Computed values

Crystal; Symmetry; System; Method; Remark; Result
Al7P5Sb2; R3m; -; PET-OMat-S (machine-learned potential); -; "wavenumber of the lowest-lying optical phonon at the Brillouin zone centre (negative if imaginary) 37.16 cm-1; average lattice thermal conductivity at room temperature 22.36 W m-1 K-1; basal-plane (⊥ c) lattice thermal conductivity at room temperature 27.77 W m-1 K-1; κ_L,c(300 K) 11.54 W m-1 K-1; isotropic average of the lattice thermal conductivity tensor at room temperature in the absence of isotopic disorder 22.52 W m-1 K-1"
A15 V3Au; Pm-3n; +1.6% biaxial strain in the (110) plane; DFT-r2SCAN; -; "mass density 10.08 g cm⁻³; mean NN distance 2.488 angstrom; shortest bond length from V to its first coordination sphere 2.398 angstrom; maximum distance from V to its first-shell neighbors 3.016 angstrom; lattice strain Δd/d_0 of the (110) planes -1.557 %"
B2Al3P3Sb2; R3m; -; DFT-PBEsol; without LO-TO splitting; highest-frequency Γ mode without LO–TO splitting 679 cm-1
Ru2CoAl3; Cmmm; -; HISS; -; volume 12.4 Å^3/atom
KTl2InF4; Pm; -; rev-vdW-DF2; doubtful: it relaxed to a cell whose proportions differ from the given one's by over 8%; volume 21.3 Å^3/atom
FePd; I4_1/amd; -; MEAM (force field); -; wavenumber of the lowest-lying optical phonon at the Brillouin zone centre (negative if imaginary) 136.4 cm-1
HfTaInAl; P4mm; -; DFT (LDA); -; density of states within about 0.2 eV of the Fermi energy 0.499 states/eV per atom
CsRbS; P4_2/mmc; -; PBEsol+D3; -; hole effective mass (harmonic mean over directions) 1.764 m_e
Hf5Mg; P4/mmm; -; DFT-HSE06; -; wavenumber of the lowest-lying optical phonon at the Brillouin zone centre (negative if imaginary) 56.42 cm-1
Ba2AgSb; Fm-3m; -; sX-LDA; -; theoretical E_g (direct) 0.718 eV
GeSi7C2; R3m; at 6 GPa; DFT-PBEsol; -; wavenumber of the lowest-lying optical phonon at the Brillouin zone centre (negative if imaginary) 62.43 cm-1
Ga3AlP3As; Pmm2; -; DD-RSH-CAM; -; theoretical E_g (direct) 2.273 eV
Ti2AuAg3; P4mm; -; mBEEF; -; magnetic moment per atom 0.24 μB/atom
SnGeSi; P-3m1; -; HSEsol; doubtful; theoretical bandgap energy 0.22 eV
AuPd4In; P3m1; -; PET-OMAD-S (machine-learned potential); -; "Hill-averaged shear modulus G_H 37.14 GPa; isotropic Young's modulus in the Voigt–Reuss–Hill (VRH) scheme 103.6 GPa; elastic stiffness c11 193.8 GPa; elastic stiffness c12 147.2 GPa; elastic stiffness c13 131.9 GPa; elastic stiffness c33 290.9 GPa"
NaGaGeSeS3; P1; -; DFT-HSE06; -; ΔE_f -0.76 eV per atom